Simulation summary

Within r2SCAN meta-GGA, CsY2TlS4 (P-6m2) (on the lattice of CsY2TlSe4) is found to have a computed minimum direct energy gap of 2.916 eV.
Within sX-LDA, Na4Ga4As3P (P1) is found to have a computed minimum direct energy gap of 0.762 eV.
C10H12O8 (P-1) was studied in HSE06+D3, where its computed minimum direct energy gap equals 4.617 eV.
Nb2GeO6 (C2/c) was studied in DFT (PBEsol), where its computed minimum direct energy gap equals 1.867 eV.